## amorphous InGaZnO4 cooled from the melt at 3 K/ps, O atom (of a hydroxyl; neighbours Zn at 2.11 Å (which has 5 O), In at 2.24 Å (6 O), Zn at 2.48 Å (5 O); H at 0.988 Å; 0.99 Å from the defect) at interstitial H (charge -1; as a hydroxyl; nearest metals In at 2.5 Å, In at 2.5 Å, In at 2.7 Å, Zn at 2.8 Å and Zn at 2.8 Å)
r2SCAN results
remark: not checked against measurements; a learned potential made the glass; it may ionize in a larger cell; metals trap two of the electrons, and in HSE06 such forms are almost never as stable as charge +1; includes a lasting rearrangement of the glass; without the cell's charged background, about 0.2 eV higher per unit of positive charge; with the core hole its sign may differ
O 1s binding energy shift in the initial-state approximation, relative to the O mean in the pristine film: 0.19 eV
defect-induced initial-state shift in the O 1s binding energy of the same atom: 0.77 eV